First-principles data

According to RPBE, Ti substitution for Si at the (114)[1-10] symmetric tilt GB in C11b-type MoSi2 (0.81 nm² per solute atom) (remark: not checked against measurements) has a segregation energy from a substitutional site in bulk MoSi2 (negative if bound) (most stable site) of -1.40 eV.

According to DFT-r2SCAN, an O atom (bonded to 1 In and 2 Ga; 3.90 Å from the defect) at interstitial H (charge -1; as H on metal; nearest metals Ga at 1.5 Å, In at 2.3 Å, Ga at 3.2 Å, In at 3.3 Å and Ga at 3.3 Å) in amorphous In-Ga oxide (In:Ga = 1:1) (remark: not checked against measurements; a learned potential made the glass; usually not the lowest form at this charge; without the cell's charged background, about 0.2 eV higher per unit of positive charge; with the core hole its sign may differ) has an initial-state O 1s binding-energy shift (relative to its element's mean in the defect-free film) of 0.33 eV and an initial-state O 1s binding-energy shift (relative to the same atom without the defect) of 0.00 eV.

According to HSE06 on r2SCAN geometries, a Zn atom (bonded to 4 O at 1.97 to 2.04 Å) in amorphous In-Zn oxide (In:Zn = 1:2) (defect-free, quenched sample 5) (remark: such values missed their lab check; a learned potential made the glass) has a quadrupole coupling C_Q of ⁶⁷Zn of 21.6 MHz.

At the r2SCAN on r2SCAN+rVV10 geometries level, the reaction Si-Si + HCl → Si-Cl + H-Si of one molecule with one Si-Si bond in amorphous Si:H at 10 at.% H concentration (cell composition H12Si108) (one site selected for a low TS, d(Si–Si) = 2.29 Å, neighbors: 4 Si (attacked atom), 4 Si (leaving atom), angles to the bond at the leaving atom = 62°, 111°, 138°) (remark: barely checked against measurements; a learned potential made the glass; probably about 0.2 eV too low, to judge by coupled cluster on molecules; the attacked bond doesn't fully break) shows an activation barrier (from the molecule's lowest state beside the bond) of 0.12 eV.